Calculated properties

GaF3(01-12) at its sixfold site, ligand transfer F* + SiCl2(CH3)2 → Cl* + SiFCl(CH3)2, which hands Cl to a top Ga atom (originally bonded to 6 F), 2.01 nm² cell
functional: ωB97M-V//r2SCAN+rVV10
remark: r2SCAN+rVV10 missed its lab check on barriers; a barrierless path may exist; a lower path may exist; the barrier may be largely the molecule's release from another site; the saddle may be that of another motion
energy barrier from the adsorbed state: 0.85 eV
transition-state energy relative to the separated reactants: -0.22 eV
reverse activation energy from the adsorbed products: 1.75 eV
overall barrier including desorption (largest rise from any state to a later one): 1.25 eV

HfB2 [P6/mmm], O trapped at a vacancy of Hf, O next to 1 B, including the vacancy's formation, O taken from H2O with release of H2, removed Hf referred to the pure element
functional: r2SCAN+rVV10 on rescaled r2SCAN geometries
remark: not checked against measurements
heat of solution without zero-point correction: 7.34 eV
ZPE-corrected solution energy (ZPE from r2SCAN): 7.14 eV

rutile stannic oxide [P4<sub>2</sub>/mnm, tetragonal], H at an interstitial site neighboring a substitutional Zn impurity at the Sn site (H<sub>i</sub>–Zn<sub>Sn</sub>), charge 0, spin 1/2, about C1 symmetry, nucleus: H with 1 O at 0.98 Å, part of the defect, 2.97 Å from the atom with the most spin
functional: HSE06
¹H Fermi contact coupling: 0.03 MHz
T(¹H) (A∥ = A<sub>iso</sub> + 2T): 2.59 MHz
N↑ − N↓ in the atom's Voronoi cell: -0.001 electrons

the gas-phase protolysis AlH(CH3)2 + CH3SH → Al(CH3S)(CH3)2 + H2
functional: ωB97X-D3(BJ)
d(Al-H) for the reacting bond of reactant 1: 1.59 Å
Mayer's bond order for the reacting aluminum-hydrogen bond in the first-listed reactant: 0.94
Al partial charge in the first reactant (Hirshfeld scheme): 0.55 e
internuclear distance of the reacting H–S bond in the second reactant: 1.34 Å
H–S Mayer bond order in the second reactant (reacting bond): 0.98